First-principles data

Q: What does r²SCAN give for an O atom (bonded to 1 Ga and 2 Zn; 2.97 Å from the defect) at interstitial H (charge +1; as a hydroxyl; nearest metals Ga at 2.4 Å, In at 2.6 Å, Ga at 2.8 Å, Ga at 2.9 Å and Zn at 3.0 Å) in non-crystalline InGaZnO4 (remark: such values missed their lab check; a learned potential made the glass; includes a lasting rearrangement of the glass)?
A: The ¹⁷O C_Q is 5.05 MHz and the quadrupolar asymmetry parameter ηQ is 0.43.

Task: estimate the rev-vdW-DF2 result for substitutional Ru at a top-layer Al site of the Al-terminated RuAl(100) surface (remark: this method missed its lab check on pure metals; magnetic, but relaxed without spin; reference state: magnetic, but relaxed without spin).
Answer: seg. energy (ref. like site at depth 5.8 Å, negative favors this site) 0.50 eV

Task: estimate the transition-state theory on ωB97M-V//r2SCAN+rVV10 result for the reaction O-[C8H11O2Si]* + Ru(EtCp)2 → O-Ru(EtCp)* + [C8H11O2Si]EtCp (Ru(EtCp)2 = bis(ethylcyclopentadienyl)ruthenium) at a full inhibitor layer of trimethoxy(phenyl)silane (bound by SiPh(OMe)3 + H* → SiC8H11O2* + CH4O; 2.1 per nm²), less one molecule per cell, on OH-terminated amorphous SiO2 (4.1 OH nm⁻²) (in-plane cell area 1.45 nm², pressure of the gas 10 Pa) (remark: not checked against measurements; a higher saddle may lie on the way; from a constrained structure, not a true saddle; one patch of a glass that a learned potential made; the reference layer relaxed to a lower form; the slab has a lower form; with estimated vibrations).
Answer: log10 of the first-order rate constant for reaction of the adsorbed species, in s⁻¹, at 250 °C -34.8

Task: estimate the RPBE//r2SCAN+rVV10 result for the removal of one surface atom as H2O(g) on α-Al2O3(0001) bearing 15.3 bridging OH groups per nm², after uptake of 5.8 HCl per nm² (A = 1.37 nm² per surface cell) (remark: not checked against measurements; an upper bound).
Answer: energy required for removal at the least strongly held site found, any ligands being taken from the surface 0.92 eV

Q: What does rev-vdW-DF2//r2SCAN+rVV10 give for the reaction MoO2Cl2 → MoOCl2(H)* + O* (in which the surface's Si-Si bond parts, with what it took from the surface in brackets) on silicon (100)-(2×1) surface in which every dimer carries one OH group and one hydrogen atom (OH always on the same side of the row) (slab cell with a surface area of 1.18 nm²) (remark: not checked against measurements; other bonds change too)?
A: The reaction energy with the products still adsorbed, referenced to the separated reactants is -1.81 eV.

Task: estimate the r2SCAN on HSE06 geometries result for the Si_Hf defect in ordered Hf0.5Zr0.5O2 (space group Pc) (polar orthorhombic phase, Hf and Zr in alternate (001) planes, charge +1, spin 1/2, about C1 symmetry, nucleus: Zr with 7 O at 2.03 to 2.27 Å, 3.73 Å from the atom with the most spin).
Answer: e²qQ/h (⁹¹Zr) -28.2 MHz and spin density integrated over the atom's Voronoi cell -0.001 electrons

Q: What does rev-vdW-DF2 give for NH adsorbed on the Si-terminated CoSi2(111) surface precovered with 16.1 Si atoms/nm² (lateral cell area: 1.12 nm²)?
A: The Bader charge on the adsorbate (net) is -1.50 e, the adsorption-induced work function change is -0.27 eV and the highest-frequency harmonic mode of the adsorbate is 3437 1/cm.

Task: estimate the r2SCAN on r2SCAN+rVV10 geometries result for one H2 molecule in glassy TiSi2O6 (closest guest–host pair H···O at 2.26 Å, in one cell's bottleneck, bounded by a ring of 2 Ti, 4 Si and 6 O and centred 1.94 Å from the nearest atom of the glass without the guest) (remark: not checked against measurements; a learned potential made the glass; counted from a lower form of the glass).
Answer: migration energy Em (deepest site to the peak of the lowest-barrier path across the glass) 0.47 eV

Task: estimate the GGA-PBEsol result for diffusion of Mo-site Al via Mo vacancies in bcc Mo (path: the lowest for long-range travel) (remark: a rival form or path lies close; this method missed its lab check).
Answer: migration barrier at a hydrostatic volumetric strain of -1.5% 1.420 eV, migration barrier at a hydrostatic volumetric strain of +1.5% 1.442 eV, migration energy at -2% biaxial strain in the (110) plane for the most favorable orientation 1.312 eV, migration energy at +2% biaxial strain in the (110) plane for the most favorable orientation 1.332 eV, migration energy at -1% strain under uniaxial stress along [100], most favorable orientation 1.408 eV and migration energy at +1% strain under uniaxial stress along [100], most favorable orientation 1.407 eV

Task: estimate the rev-vdW-DF2//r2SCAN+rVV10 result for the reaction EtI → I* + C2H5* (EtI = iodoethane) on Cu(111) (clean surface) (slab cell with a surface area of 0.88 nm²) (remark: r2SCAN+rVV10 missed its lab check on barriers).
Answer: Ea from the adsorbed state 0.34 eV and transition-state energy relative to the separated reactants -0.32 eV

Task: estimate the HSE06 on r2SCAN+rVV10 geometries result for a substrate-free alpha-Ga2O3 film (R-3c corundum) with (11-20) orientation and 2 layers of cations (bare slab, Miller indices for a 5.0 × 5.0 × 13.4 Å cell) (remark: not checked against measurements; it may have no barrier to the lower form; only metastable; the k-mesh can miss a band edge).
Answer: χ (bulk CBM, two-surface average) 4.43 eV

Task: estimate the scalar-relativistic LDA result for an isolated pair of neutral As and Pd atoms (lowest electronic state found, classical scattering by the repulsive part of the potential, by centre-of-mass energy) (remark: not checked against measurements).
Answer: momentum-transfer cross section at 100 eV 4.35 Å², momentum-transfer cross section at 300 eV 2.86 Å², momentum-transfer cross section at 1000 eV 1.57 Å² and momentum-transfer cross section at 3000 eV 0.830 Å²

Task: estimate the r²SCAN result for the Zn_In defect in cubic In2O3 (charge state -1, at the In site with 6 O neighbors at 2.18 Å) (remark: such values missed their lab check).
Answer: initial-state O 1s core-level shift (CLS) in binding energy vs. pristine bulk, mean over 6 atoms 2.2 Å from the defect centre -0.66 eV

Task: estimate the r²SCAN result for a vacancy of Si next to interstitial H in zinc-blende SiGe (space group F-43m) (an ordered alloy, in its lowest form at each charge) (remark: not checked against measurements).
Answer: P_min (q = +1, EF at VBM), lowest principal value of the elastic dipole tensor Pij (P > 0 for expansion) -5.9 eV, elastic dipole tensor, middle principal component, q = +1, EF at VBM, positive if the defect expands the lattice -5.9 eV and largest elastic dipole eigenvalue at charge +1, Fermi energy at the valence-band maximum (positive if the lattice expands) 7.6 eV

Task: estimate the HSE06 on r2SCAN geometries result for an In atom (neighbours O at 2.10, 2.13, 2.16, 2.20, 2.21 and 2.30 Å; nearest metal Zn at 2.94 Å; 3.99 Å from the defect) at interstitial H (charge 0; as H on metal; nearest metals Zn at 1.6 Å, Zn at 1.7 Å, Zn at 2.8 Å, In at 2.9 Å and Zn at 3.4 Å) in indium zinc oxide (amorphous, 1 In per 3 Zn) (remark: a learned potential made the glass; the structure isn't a minimum in HSE06; this form is never the stable one in HSE06).
Answer: local s spin magnetization inside the PAW sphere -0.002 electrons, l = 1 projected spin population in the atom's PAW augmentation sphere -0.002 electrons and d spin density integrated over the atom's PAW sphere 0.000 electrons

Q: What does B3LYP-D4/C-PCM give for the second activated complex formed as H2SO4 breaks the Si–N bond of Si(OH)3–N(SiH3)2 (a cluster mimicking silicon nitride) in aqueous medium (3 further explicit waters, etchant at 1 mol/L, its parts already together, associative path; at this point: Si-N breaks)?
A: The Si–N(leaving group) distance is 2.436 angstrom and the absolute value of the imaginary frequency is 177 1/cm.

Task: estimate the r2SCAN-D4//ωB97X-D3(BJ) result for the gas-phase ion-pair formation e⁻ + HfEt(NMe2)2 → Hf(NMe2)2⁺ + C2H5⁻ + e⁻ (remark: not checked against measurements).
Answer: thermochemical reaction threshold ΔE(0 K) 8.79 eV

Q: What does HSE give for the Si_Hf defect in m-HfO2 (most stable configuration of each charge state) (remark: the supercell may bias an open shell's anisotropy; not checked against measurements)?
A: The P_min (q = -1, EF at VBM), lowest principal value of the elastic dipole tensor Pij (P > 0 for expansion) is -0.4 eV, the elastic dipole tensor, middle principal component, q = -1, EF at VBM, positive if the defect expands the lattice is 4.1 eV and the largest elastic dipole eigenvalue at charge -1, Fermi energy at the valence-band maximum (positive if the lattice expands) is 8.3 eV.

Q: What does ωB97M-V/C-PCM//B3LYP-D4 with no outer waters give for the aqueous ligand substitution [AuBr3(H2O)] + Br⁻ → [AuBr4]⁻ + H2O (remark: the same calculation in ωB97M-V/SMD missed its lab check)?
A: The binding constant expressed as log10 K at 25 °C is 13.6.

Q: What does LAK + Boltzmann transport with a constant relaxation time give for Heusler Pd2HfAl (space group Fm-3m) (r2SCAN structure) (remark: the same calculation in r2SCAN missed its lab check on Hall coefficients for a constant mean free path; the lattice has imaginary phonons at 295 K in one or more functionals)?
A: The ordinary RH (295 K, B → 0) is 0.672 ×10⁻¹⁰ m³/C.

Q: What does rev-vdW-DF2 give for the reaction CH2NH* → CH2N* + H* on Ru(0001) (remark: this method missed its lab check)?
A: The activation energy (Ea) relative to the adsorbed reactant state is 0.73 eV and the apparent activation energy relative to the gas-phase reactant is -1.22 eV.

Task: estimate the CCSD(T)//ωB97X-D3(BJ) result for gas-phase SiF(OH)2⁺ production via e⁻ + SiF(OH)3 → SiF(OH)2⁺ + OH + 2e⁻ (remark: not checked against measurements).
Answer: thermochemical reaction threshold ΔE(0 K) 13.36 eV

Task: estimate the PBEsol + Boltzmann transport with a constant mean free path result for La2Au (space group Pnma) (r2SCAN-relaxed structure, b < a < c) (remark: the same calculation in r2SCAN missed its lab check; so anisotropic that a polycrystal's value can lie far from the mean).
Answer: apparent Hall density at T = 295 K based on the magnitude of the average RH 3.00 ×10²² cm⁻³ and carrier Hall mobility normalised to a mean free path of 1 nm at 295 K 0.995 cm² V⁻¹ s⁻¹

Task: estimate the ωB97X-D3(BJ) result for the gas-phase silylation Cu(hfac)(vtms) + SiH4 → Cu(SiH3)(vtms) + Hhfac (Hhfac: hexafluoroacetylacetone (enol), hfac: hexafluoroacetylacetonate, vtms: vinyltrimethylsilane, SiC5H12).
Answer: Cu–O interatomic distance for the bond that reacts in the first reactant 1.97 angstrom, Mayer bond order of the reacting Cu-O bond in the first reactant 0.84, Hirshfeld charge q_Cu in reactant 1 0.46 e, r(H-Si) for the reacting bond of reactant 2 1.48 angstrom and Mayer bond order (MBO) of the reactive H–Si bond in the second reactant 0.96

Task: estimate the RPBE at r2SCAN's lattice result for the H_i defect in diamond (C) (charge 0, D3d symmetry, local vibrational mode: the only one) (remark: rough, as the stretch pulls hard on its neighbours).
Answer: ν_harm 2765 1/cm

Task: estimate the r²SCAN result for C on N's site next to O on N's site in β-Si3N4 (space group P63/m) (charge 0, Cs symmetry, atom: the defect's C, with 3 Si as neighbours).
Answer: on-site force constant along the stiffest axis (all other atoms fixed) 52.2 eV/Å², self-force constant along the middle principal axis with the rest of the lattice frozen 40.0 eV/Å² and self-force constant along the softest principal axis with the rest of the lattice frozen 7.08 eV/Å²

Task: estimate the ωB97M-V//ωB97X-D3(BJ) result for the gas-phase dissociative electron attachment e⁻ + AlH(NEt2) → AlH⁻ + NEt2 (remark: not checked against measurements).
Answer: thermochemical reaction threshold ΔE(0 K) 2.19 eV

Q: What does r2SCAN+rVV10 give for layered hexagonal (held flat) GaN with Gd on 8.33% of the cation sites (clamped to the wurtzite phase's (0001) plane at -1% biaxial strain, one quasi-random Ga44Gd4N48 cell) (remark: not checked against measurements)?
A: The lattice parameter a is 3.203 angstrom and the c is 5.338 angstrom.

Q: What does rev-vdW-DF2 give for an ordered monolayer of the thiol C4H10S (R-SH → RS* + H*, R = butyl, H* on a surface anion) on bare rutile SnO2(110) (4.66 molecules/nm², 2 per cell) (remark: not checked against measurements; sensitive to the slab's thickness; the slab's gap closes, so charge may pass between its sides)?
A: The energy of reaction per attached molecule starting from the unfunctionalised substrate and the gas (negative if downhill) is -1.57 eV and the area-normalised energy of reaction between the uncoated substrate and the vapour (negative when exothermic) is -7.3 eV/nm².

Q: What does LAK ΔSCF on r2SCAN geometries give for a Ga atom (with a share of the trapped electrons; neighbours O at 1.87, 1.88 and 1.99 Å; nearest metal Ga at 2.65 Å; 2.61 Å from the defect) at an O vacancy holding one H (charge -1; as H on metal; the missing O was bonded to 1 In and 2 Ga; nearest metals Ga at 2.0 Å, In at 2.1 Å, Ga at 2.2 Å, Ga at 2.6 Å and Ga at 3.4 Å) in a-In–Ga–Zn–O with cation ratio In:Ga:Zn = 2:3:1 (remark: not checked against measurements; a learned potential made the glass; it may ionize in a larger cell; metals trap two of the electrons, and in HSE06 such forms are almost never as stable as charge +1; without the cell's charged background, about 0.2 eV higher per unit of positive charge)?
A: The Ga 2p XPS binding energy shift vs. the mean over Ga atoms in the defect-free film is -0.97 eV.

Q: What does ωB97M-V/SMD//B3LYP-D4 give for Si–O bond cleavage in Si(OH)3-OSi(OH)3 (a cluster model of SiO2) by F⁻ in aqueous solution (associative pathway, 6 additional explicit waters, etchant concentration 1 mol/L) (remark: this method missed its lab check)?
A: The gas-phase electronic contribution to ΔG‡ at 25 °C is 53.6 kJ mol⁻¹, the implicit solvation term in ΔG‡ (25 °C) is 3.9 kJ mol⁻¹, the vibrational zero-point term in the activation Gibbs energy at T = 25 °C is -0.8 kJ mol⁻¹, the thermal enthalpy contribution to ΔG‡ at 25 °C is 1.6 kJ mol⁻¹ and the activation entropy term −TΔS‡ at 25 °C is -4.3 kJ mol⁻¹.

Q: What does r²SCAN give for Rh on Zr's site in amorphous Ru50Zr50 (mean over sites) (remark: this method missed its lab check; a learned potential made the glass; some hops end in hardly any well; only 1 site gave a value; sites were chosen for an easy hop of the host's atom)?
A: The Q − Q_self for the vacancy hop, with Zr as the self-diffusing atom (barrier difference less binding) is 0.12 eV.